With DFT-r2SCAN, we obtain for Y2Zn2Al3 (Cmcm) a states at the Fermi level of 0.32 per eV per atom.

With DFT-r2SCAN, we obtain for RhPd3Cu2 (P4/mmm) a unscreened plasma energy of free electrons of 5.93 eV, a least unscreened plasma energy over polarisations of 5.36 eV, a plasmonic quality −ε1/ε2 at 633 nm of 0.69, a sunlight absorbed by an opaque piece of 28 %, a daylight through a 10 nm film of 22 % and a width of hyperbolic range of 0.00 eV.

Calculations on Sr3Mg4 (I4/mmm) with DFT-r2SCAN yield a volume of 35.2 Å³/atom.

Calculations on Cu4Au3Al4 (I4/mmm) with DFT-r2SCAN yield a states at the Fermi level of 0.22 per eV per atom.

With DFT-r2SCAN, we obtain for PrRh2Sn4 (Pnma) a mean Bader basin volume (Pr) of 20.8 Å³, a mean Bader basin volume (Rh) of 21.2 Å³ and a mean Bader basin volume (Sn) of 21.9 Å³.

With r2SCAN+rVV10, we obtain for TlCaGeBr5 (C2/c) an energy of formation of -1.26 eV/atom.

With DFT-r2SCAN, we obtain for Sr3Ni4In2 (C2/m) a volume of 22.6 Å³/atom.

Calculations on Sc2ZrTiO (P4/mmm) with DFT-r2SCAN yield a permittivity at 633 nm (ε1) of -1.7 and a permittivity at 633 nm (ε2) of 18.

With r2SCAN+rVV10, we obtain for HgCd4Po5 (R3m) a mean Bader basin volume (Hg) of 32.4 Å³, a mean Bader basin volume (Cd) of 26.9 Å³ and a mean Bader basin volume (Po) of 47.6 Å³.

With DFT-r2SCAN, we obtain for FeRhPt2 (Cmmm) a states at the Fermi level per eV per atom of its element (Fe 3d) of 0.69, a states at the Fermi level per eV per atom of its element (Rh 4d) of 1.20 and a states at the Fermi level per eV per atom of its element (Pt 5d) of 0.56.

With r2SCAN shifted to the HSE06 gap, we obtain for NaCaBiF6 (P3) a refractive index at long wavelengths of 1.64, an electronic permittivity of 2.69, a refractive index at 589 nm of 1.66, a birefringence at long wavelengths of 0.008, a birefringence at 589 nm of 0.008 and a Abbe number of 51.

Calculations on Na2Mg2NiH6 (Pnma) with DFT-r2SCAN yield an electron density of states mass of 0.93 m_e, an effective density of conduction states at 300 K of 2.3e+19 per cm³, a distance to the next conduction band of 0.08 eV, a hole mass of 1.3 m_e, a hole density of states mass of 4.8 m_e and an effective density of valence states at 300 K of 2.6e+20 per cm³.

With DFT-r2SCAN, we obtain for Ca2Au2AsP (P-6m2) (remark: metallic, and in good metals electrons carry most of the heat) a bulk over shear modulus of 2.09, a longitudinal sound speed of 4.01 km/s, a transverse sound speed of 2.17 km/s, a mean sound speed of 2.42 km/s, a Debye temperature of 259 K and a minimum lattice thermal conductivity of 0.60 W/(m K).

Calculations on Ta6Mn5Fe (Immm) with DFT-r2SCAN yield a field gradient Vzz (Fe) of 0.77 ×10²¹ V/m² and a field gradient's asymmetry (Fe) of 0.04.

Calculations on Hf2NbAu (P4/mmm) with DFT-r2SCAN yield an energy of formation of -0.29 eV/atom.

With r2SCAN+rVV10, we obtain for AgBiP2S6 (P-1) a hole mass (at 11° from [110]) of 0.93 m_e, a hole mass (at 5° from [1−10]) of 2.8 m_e and a hole mass (along c) of 17 m_e.